First-principles data

hybrid DFT (HSE06) predicts that RbLiGeBr4 (space group P21/m) has a calculated min. direct gap of 3.51 eV and a calculated fundamental gap including spin–orbit effects of 3.48 eV.
r2SCAN+U predicts that MgV6O15 (space group Cm) has a bare plasma frequency ωpl of 1.09 eV, a Fermi-surface rms average of vF of 3.36 ×10⁵ m/s, a ρ·λ of 140 ×10⁻¹⁶ Ω m², a minimum unscreened plasma frequency of 0.02 eV, a max. plasma freq. of 1.88 eV and an electrical resistivity times electron mean free path (ρ·λ) for transport along the best axis of 46.7 ×10⁻¹⁶ Ω m².
DFT (r2SCAN) gives La6Ir3Ag (space group P21/m) a cell volume per atom of 30.3 Å3/atom.
r2SCAN+rVV10 predicts that C13H9BCl3N (space group P-1) has a pressure derivative of the band gap of -131 meV/GPa, a calculated band-gap deformation potential dE_g/d ln V of 1.61 eV, a calculated change in the smallest direct energy gap per unit volumetric strain of 1.61 eV and a bulk modulus of 12.4 GPa.
DFT (r2SCAN) gives La2Pd3ZnP4 (space group P-4m2) a lanthanum 5d occupation number per atom of 2.2, an occupied La 5d band center relative to the Fermi level of -3.47 eV, a lanthanum 4f occupation number per atom of 0.2, an occupied La 4f band center relative to the Fermi level of -2.14 eV, a palladium 4d occupation number per atom of 9.1 and an occupied Pd 4d band center relative to the Fermi level of -4.13 eV.
r2SCAN+SOC gives BaCrF4 (space group C2/m) a MAE/V of 0.56 MJ/m³, a magnetocrystalline energy of 0.37 meV per magnetic atom, an anisotropy field Ba of 3.2 T, a magnetic hardness parameter κ of 1.90, an upper bound on (BH)_max of 39 kJ/m³ and a spin magnetization of 0.44 T.
DFT (r2SCAN) predicts that ZrNb4S8 (space group P63/mmc) has an interband ε2 at 3 eV of 10 and an interband ε2 at 5 eV of 9.9.
DFT (r2SCAN) predicts that SmPdIn (space group P-62m) has a bare plasma frequency ωpl of 3.53 eV, a Fermi-surface rms average of vF of 3.21 ×10⁵ m/s, a ρ·λ of 17.1 ×10⁻¹⁶ Ω m², a minimum unscreened plasma frequency of 2.90 eV, a max. plasma freq. of 4.53 eV and an electrical resistivity times electron mean free path (ρ·λ) for transport along the best axis of 10.4 ×10⁻¹⁶ Ω m².
DFT (r2SCAN) predicts that Sr2RhPt3As4 (space group P-4m2) has a density of states at the Fermi level of 0.59 per eV per atom.
DFT (r2SCAN) gives MnCr2Se4 (space group Fd-3m) an elastic stiffness constant C11 of 103 GPa, an elastic stiffness constant C12 of 60.9 GPa and an elastic stiffness constant C44 of 36.4 GPa.
r2SCAN+rVV10 shifted to the HSE06 gap gives ZrSnSe2S2 (space group Pmn21) a calculated onset energy in excess of the band gap Eg of 0.89 eV, a photon energy at which the direct absorption coefficient reaches 10 μm⁻¹ of 1.87 eV, an α_direct at λ = 589 nm of 14 per μm and a η_max of an ideal 0.5 μm thick solar cell (direct transitions only) of 8.0 %.
DFT (r2SCAN) gives FeNiIr4Ga2 (space group P4/mmm) a bare plasma frequency ωpl of 4.49 eV, a Fermi-surface rms average of vF of 3.99 ×10⁵ m/s, a ρ·λ of 14.2 ×10⁻¹⁶ Ω m², a minimum unscreened plasma frequency of 4.30 eV, a max. plasma freq. of 4.59 eV and an electrical resistivity times electron mean free path (ρ·λ) for transport along the best axis of 13.3 ×10⁻¹⁶ Ω m².
DFT (r2SCAN) predicts that Ag2MgTeS4 (space group Imma) has a calculated fundamental gap including spin–orbit effects of 0.00 eV.
r2SCAN+rVV10 gives La2OTe2 (space group Ibam) an O quadrupolar coupling constant CQ (absolute value) of 0.625 MHz, a highest NQR transition frequency for O of 0.186 MHz, a Te-site Vzz of 7.78 ×10²¹ V/m² and a tellurium electric field gradient (EFG) asymmetry parameter of 0.00.
DFT (r2SCAN) gives YbNiGa (space group Pnma) a cell volume per atom of 17.4 Å3/atom.
r2SCAN+rVV10 predicts that Sr4SnTe5 (space group I4/mmm) has a pressure derivative of the band gap of -35.8 meV/GPa, a calculated band-gap deformation potential dE_g/d ln V of 1.36 eV, a calculated change in the smallest direct energy gap per unit volumetric strain of 1.36 eV and a bulk modulus of 38.1 GPa.
DFT (r2SCAN) gives BaCaCuF7 (space group P21/c) a Pugh ratio (K/G) of 2.43, a longitudinal speed of sound of 4.55 km/s, a S-wave velocity VS of 2.35 km/s, an average sound speed v_avg of 2.63 km/s, a Debye temperature TD of 325 K and a κph,min of 0.89 W/(m·K).
DFT (r2SCAN) gives ordered BiIn0.5Ga0.5O3 (space group P21/c) an effective mass of holes in a direction inclined at 27° to [101] of 1.4 m₀, a hole effective mass along the b axis of 2.2 m₀ and an effective mass of holes in a direction inclined at 9° to [10−1] of 3.5 m₀.
DFT (r2SCAN) predicts that alpha-BaZn2P2 has an elastic stiffness constant C44 of 39.9 GPa, an elastic stiffness constant C55 of 37.3 GPa and an elastic stiffness constant C66 of 51.9 GPa.
DFT (r2SCAN) predicts that Y2MnC2 (space group Pnma) (remark: With all its spins parallel, the crystal lies 31 meV per spin above this order in r2SCAN, which is far less than in the model. So its spins don't follow the model, and none of these values can be relied on) has a site-averaged Mn spin moment ms in atom-centred spheres of 1.09 Bohr magnetons.
r2SCAN shifted to the HSE06 gap predicts that LuYS3 (space group Cmcm) has a calculated onset energy in excess of the band gap Eg of 1.10 eV, a photon energy at which the direct absorption coefficient reaches 10 μm⁻¹ of 3.32 eV, an α_direct at λ = 589 nm of 0.037 per μm and a η_max of an ideal 0.5 μm thick solar cell (direct transitions only) of 6.2 %.
DFT (r2SCAN) gives Y3Mg3PdCuAu (space group P-6) an electronic density of states N(EF) with SO coupling of 0.75 per eV per atom.
r2SCAN+rVV10 predicts that LiTl(IO3)4 (space group P-1) has an effective hole mass along a direction tilted 30° from the normal to the b–c plane of 2.3 m₀, an effective mass of holes in a direction inclined at 14° to [101] of 4.1 m₀ and a hole effective mass at 24° from the normal to the ac plane of 7.7 m₀.
DFT (r2SCAN) gives Co2AuSn4 (space group R-3m) a mean interband ε″ (800–2500 nm) of 25.
r2SCAN+rVV10 gives YTeS (space group Immm) a S quadrupolar coupling constant CQ (absolute value) of 3.48 MHz and a highest NQR transition frequency for S of 1.90 MHz.
DFT (r2SCAN) predicts that Hf2NiIr (space group P21/m) has an interband ε2 at 3 eV of 13 and an interband ε2 at 5 eV of 12.
hybrid DFT (HSE06) predicts that super-tetragonal bismuth ferrite has a calculated E_gap of 2.74 eV.
r2SCAN+rVV10 gives BaPtTe (space group P-6m2) an enthalpy of formation of -1.29 eV per atom.
r2SCAN+rVV10 gives La3CTe (space group P21/m) an elastic shear modulus of 25.8 GPa, a modulus of elasticity of 66.7 GPa, a ν of 0.29, a volumetric mass density of 6.18 g/cc, a bulk modulus of 52.6 GPa and a Ranganathan–Ostoja-Starzewski anisotropy index of 0.94.
r2SCAN+U gives Cs2ZnFe3F12 (space group C2/m) a net magnetization of 0.16 T.
r2SCAN+rVV10 predicts that NiCoSe4 (space group P2/m) has an elastic stiffness constant C46 of -3.3 GPa.
DFT (r2SCAN) predicts that Ba2SrMg3 (space group P4/mmm) has a L* of 79, a redness (a*) of -3, a yellowness (b*) of -1 and a CIELAB chroma of 3.